Calculated properties

At the PBEsol level, Cl6Fr2InK [Fm-3m] shows an E_f of -1.71 eV/atom.
According to r2SCAN, La2Pt4InSi3 [P-4m2] has a cell parameter a of 4.335 angstrom, a c of 10.29 angstrom, a density of 10.80 g/cc, a mean distance to the closest neighbouring atom of 2.636 angstrom, a shortest In–neighbor distance in the first coordination shell of 2.640 angstrom and a distance from In to its farthest first-shell neighbor of 2.640 angstrom.
According to r2SCAN+D3(BJ), COTe [R3m] (remark: doubtful: the differences between the cells may be largely numerical noise or rounding) has a minimum optical phonon frequency ω_min at the Γ point (imaginary modes negative) of 77.77 cm⁻¹.
According to r2SCAN, AlPd6Ta [P4/mmm] (+2% uniaxial strain along [001]) has a mean lateral strain ε_lat of -0.650 %.
According to r2SCAN, FHLa2Te2 [P-6m2] has an elastic constant C33 of 113.9 GPa, an elastic constant C44 of 45.12 GPa, a Poisson's ratio from the Hill-averaged bulk and shear moduli of 0.244, a polycrystalline longitudinal sound velocity of 4.383 km/s, a S-wave velocity of the polycrystalline material of 2.550 km/s and a Debye characteristic temperature from elastic data of 293.2 K.
According to CHGNet 0.3.0 (machine-learned potential), Al5HfNi2 [I4/mmm] (-1.5% biaxial strain in the (001) plane) has a V/N of 14.5 A^3/atom.
According to HSE06+BSE, F9GaSc2 [P-3m1] (-3.6% uniaxial strain along [0001]) has a binding energy of the first direct exciton of 2.644 eV, an energy of the first bright exciton of 6.522 eV and a real part of the complex refractive index at 589 nm with excitonic effects of 1.511.
At the HSE06 level, Ga4Al3InAs6Sb2 [Cm] (+1.2% uniaxial strain along [100]) shows a theoretical direct band gap of 0.976 eV, a hole effective mass mh* harmonically averaged over directions of 0.183 mₑ, an E_strained − E_unstrained of 1.137 meV per atom and a longitudinal stress in uniaxial tension (+) or compression (−) of 1.228 GPa.
According to HSE06, ReTe2 [P-6m2] (on the lattice of WTe2) (remark: doubtful) has a maximum atom-resolved spin moment of 1.140 μ_B.
At the MGGAC level, ClGeH3 [Cmc2_1] (at 2 GPa) shows an average electron effective mass of 0.57 mₑ.
At the LAK level, Mg6O8Sn [Fm-3m] (+1.5% biaxial strain in the (001) plane, other dimensions held) shows an average electron effective mass of 0.35 mₑ.
At the evGW0@PBEsol level, B2Cl3I3 [P-6] (at 1 GPa) shows a theoretical direct band gap of 4.950 eV.
According to EAM (force field), ordered Mo0.5W0.5Co2Ni [Cmmm] (-1.2% biaxial strain in the (010) plane) (remark: doubtful: it relaxed to a cell whose proportions differ from the given one's by over 8%) has an E_strained − E_unstrained of 1.984 meV per atom and an average in-plane stress (tensile positive) of -2.349 GPa.
According to r2SCAN, B2BaIr2 [I4/mmm] has an average DOS within approximately ±0.2 eV of the Fermi level of 0.233 states/eV per atom.
At the r2SCAN level, AlCSc2Y [P4/mmm] shows an elastic constant C33 of 220.8 GPa, an elastic constant C44 of 71.76 GPa, a Poisson's ratio from the Hill-averaged bulk and shear moduli of 0.175, a polycrystalline longitudinal sound velocity of 7.502 km/s, a S-wave velocity of the polycrystalline material of 4.708 km/s and a Debye characteristic temperature from elastic data of 569.1 K.
According to HSE06+D3, C8H2F4S4 [C2/m] (at 4.5 GPa) has a V/N of 13.4 A^3/atom.